- IrLa2Pd (space group P4/mmm, No. 123): PET-OMAD-S (machine-learned potential) elastic stiffness constant C44 5.68 GPa, Poisson's ratio (Hill) 0.447, aggregate compressional wave velocity V_P 3.083 km s⁻¹, v_t (polycrystal) 0.959 km s⁻¹, Debye temperature from elastic wave velocities 114.2 K